ZnAl₂GeN₄ (I4̄2m) by r²SCAN -> calculated band gap 3.4 eV
Sr₂BN₂F (Pnma) by r²SCAN -> calculated band gap 3.1 eV
V₀.₅Mo₀.₅P₄ (C2/c), random mixed crystal by HSE06 -> calculated band gap 1.0 eV
Sr₀.₅Ba₀.₅Bi₂Ta₂O₉ (I4/mmm), random mixed crystal by HSE06 (remark: The cell didn't keep the structure that is given, since the atoms of one kind of site moved 0.47 Å together, so its values are those of a distorted form) -> calculated band gap 3.7 eV
Ca₂AtCl₃ (C2/m) by r2SCAN+rVV10 -> calculated band gap 4.0 eV
AlN₀.₉₆₇As₀.₀₃₃ (P6₃mc), random mixed crystal by HSE06 -> calculated band gap 4.3 eV
SrMg₂SbAs (P3̄m1), random mixed crystal by HSE06 -> calculated band gap 1.7 eV
SnO₁.₇₃₈S₀.₂₆₂ (P4₂/mnm), random mixed crystal by HSE06 -> calculated band gap 1.2 eV
La₀.₁₂₅Bi₀.₈₇₅VO₄ (I4₁/amd), random mixed crystal by HSE06 -> calculated band gap 3.9 eV
niobium gallium carbide (Nb₂GaC) (R3m) by r²SCAN -> calculated band gap 0.0 eV
Ba₂RhSn (R3m) by r2SCAN+rVV10 -> calculated band gap 0.0 eV
Zr₂GaTe (Cmcm) by r2SCAN+rVV10 -> calculated band gap 0.0 eV
GdTa₀.₇₅Nb₀.₂₅O₄ (C2/c), random mixed crystal by HSE06 -> calculated band gap 5.4 eV